First-principles data

Compound  Space group  Functional  Remark  E_mix (ref. TlS and GaS, both I4/mcm) [meV atom⁻¹]
TlGaS2  I222, no. 23  r2SCAN  doubtful: the cell and its end members may not have kept one structure  14.72